Calculations on the etch step (*Si)SiF3 + Cl(g) → *Si• + SiClF3(g) (Cl• breaking the last Si-Si back bond; once the site has reacted with 2 F2) on F-terminated Si(100)-(2×1), one F per dimer atom (1.18 nm² cell) with r²SCAN+rVV10 yield a zero-point correction to the activation barrier (from the adsorbed state) of -0.01 eV.
Calculations on the ligand transfer F* + AlCl3 → Cl* + AlFCl2, which hands Cl to a top Si atom (originally bonded to 3 N and 1 F) on (0001)-oriented β-Si3N4 with a mixed surface termination of F (6.0 per nm²) and NH (6.0 per nm²) (1.50 nm² cell) with r²SCAN+rVV10 (remark: the saddle covers only part of the step; the saddle may be that of another motion) yield a zero-point correction to the activation barrier (from the adsorbed state) of -0.02 eV and a zero-point correction to the transition-state energy (relative to the separated reactants) of 0.01 eV.
With r²SCAN+rVV10, we obtain for the etch step (*Ge)3Ge(OH) + H2O(g) + NH3(g) → (*Ge)2Ge(OH)2 + *GeH + NH3(g) (H2O breaking the Ge-Ge back bond, with NH3 as the proton's relay) on (111) surface of germanium with every outermost atom terminated by a single hydrogen atom (1.25 nm² cell) a zero-point correction to the activation barrier (from the adsorbed state) of -0.14 eV, a zero-point correction to the transition-state energy (relative to the separated reactants) of 0.03 eV, a zero-point correction to the co-adsorption energy of both molecules before reaction of 0.17 eV and a zero-point correction to the reaction energy (from the separated reactants to the separated products) of -0.03 eV.
Calculations on the reaction O-WF5* + HCOOH → O-WF4(O2CH)* + HF (co-reactant's ligand exchange; following O-H* + WF6 → O-WF5* + HF; the grafted W is bonded to one O of the surface) on hydroxylated α-cristobalite SiO2(101) (single silanols, 4.9 OH/nm²) (1.63 nm² cell) with r²SCAN+rVV10 yield a zero-point correction to the activation barrier (from the adsorbed state) of -0.04 eV, a zero-point correction to the transition-state energy (relative to the separated reactants) of 0.01 eV, a zero-point correction to the adsorption energy before reaction of 0.05 eV and a zero-point correction to the reaction energy (from the separated reactants to the separated products) of -0.08 eV.